Calculations on Cu₂InAlSeS₃ [P1, triclinic] with r2SCAN yield a mean atomic volume of 20.5 A^3/atom.

With r2SCAN, we obtain for a (101)-oriented Ca₂NbO₄ surface [Pbam, orthorhombic] a γ_surf of 0.96 J/m².

Calculations on Ti₄CO [I4₁md, tetragonal] with r2SCAN yield an incompressibility of 196 GPa.

Calculations on ordered BiTe₀.₅S₂.₅ [Pbam, orthorhombic] with HSE06 with spin-orbit coupling yield a calculated bandgap of 0.11 eV.

With r2SCAN+U, we obtain for Ca₃Co₁₆AlO₃₂ [C2, monoclinic] a G of 64 GPa and a Young's modulus of 162 GPa.

When CuGaTe2 (chalcopyrite, I-42d) is measured, the band gap is 1.24 eV. With HSE06, we obtain for CuGaTe2 [P-4m2] a calculated bandgap of 0.66 eV.

Calculations on an interstitial hydrogen atom (Hᵢ) in AgSbSe [Pnma, orthorhombic] with the study of a defect (r2SCAN+rVV10, against HSE06's band edges) yield a ΔH_f of the defect at E_F = E_VBM + E_g/2 in its most favorable growth limit of 1.74 eV.

With r2SCAN, we obtain for SmScO3 [Pnma] a formation energy per atom of -3.83 eV/atom.

Calculations on K₄CrO₄ [P1̄, triclinic] with r2SCAN yield an incompressibility of 41 GPa.

Calculations on germanium on the nitrogen site (Ge_N) in wurtzite aluminum nitride with the study of a defect (r2SCAN, along one configuration coordinate) yield a FWHM of the defect emission band at 300 K of 0.57 eV and a Huang-Rhys factor of the defect of 8.8.

Calculations on Rb3U4O12 [Im-3m] with r2SCAN (remark: the magnetic order is undecided) yield a total magnetic moment per atom of 0.00 Bohr magnetons per atom.

Calculations on the (010) face of dithallium tritelluride (Tl₂Te₃) [Cc, monoclinic] with HSE06, as a correction to r2SCAN+rVV10 (remark: a learned potential puts a cut that couldn't be used 0.07 J/m² lower) yield a HSE06 ionisation potential (IP) of 4.64 eV and a hybrid-functional (HSE06) electron affinity at the most stable facet of 3.91 eV.